| compound | symmetry | method | result |
|---|---|---|---|
| Cs4SnSbF3 | #156 | rev-vdW-DF2 | volume per atom 31.7 Å3/atom |
| Zr3PSBr3 | #156 | r2SCAN+rVV10 | volume per atom 23.9 Å3/atom |
| GaSnO(BO3) | Pnma | r²SCAN | largest principal effective mass of holes 2.82 m_0; energy separation between the highest and second-highest valence bands at the VBM k-point 0.45 eV; minimum CB to CB+1 separation ΔE_min around the CBM 0.00 eV; closest approach in energy of the top valence band to the next lower band around the VBM 0.23 eV; energy separation between the CBM and the opposite-spin conduction band edge 0.00 eV; absolute VBM offset between spin channels 0.00 eV |
| CuScTeS | #11 | r²SCAN | formation energy from the elements -1.21 eV/atom |
| Ag3TeI | #59 | r2SCAN+rVV10 | electron effective mass m* 0.18 m_0 |
| BiNbO4 | #13 | GGA-PBE | magnetic moment 0.00 μ_B/atom |
| Sb2O2(CO3) | #43 | r²SCAN | volume per atom 16.0 Å3/atom |
| MgSnGeTe3 | #156 | r2SCAN+rVV10 | formation energy from the elements -0.40 eV/atom |